DFT results

MgMoN$_2$ in P6$_3$/mmc / DD-r2SCANH with spin-orbit coupling / computed E$_{gap}$: 1.2 eV
cubic BAs in F-43m, spin polarisation off / HSEsol / computed E$_{gap}$: 1.8 eV [expt.: BAs (cubic, F-43m): band gap 1.81 eV]
double perovskite Ba2MgWO6 in Fm-3m / DD-RSH-CAM with spin-orbit coupling / computed E$_{gap}$: 5.5 eV
Ag$_2$BeSnS$_4$ in I-4 / HSE / computed E$_{gap}$: 2.1 eV
Ba$_2$GeN in P2$_1$/c / HSE / computed E$_{gap}$: 0.4 eV
Hg$_7$In$_{32}$MoSe$_{24}$ in P1 / HSE / computed E$_{gap}$: 0.0 eV
InTeSe in P2$_1$/c / HSE / computed E$_{gap}$: 1.4 eV
Sr2V3O9 in Cc / HSE / computed E$_{gap}$: 3.1 eV
AlGeSe in R-3m / HSE / computed E$_{gap}$: 1.4 eV
Pb$_3$Bi(PO$_4$)$_3$ in Cc / HSE / computed E$_{gap}$: 5.1 eV
AgCu$_2$TaSe$_4$ in P-42m / r²SCAN / computed E$_{gap}$: 1.7 eV
ScGa3(NO2)4(NO3)16 in I-4 / HSE06+D3 / computed E$_{gap}$: 3.9 eV